Within DFT-r2SCAN, InAlP₂:Be (P-4m2, 12.5% of In sites, [Be] = 1.4×10²¹ cm⁻³) (ordered alloy phase, periodic dopants in the neutral charge state, undoped r2SCAN lattice vectors, spin-orbit effects omitted) (remark: not checked against measurements) is found to have a Fermi level penetration into the valence band (rigid bands of the pure host, same hole density) of 0.297 eV and a DOS(EF) of the pristine host under equivalent rigid-band hole doping of 9.4e+21 per eV per cm³.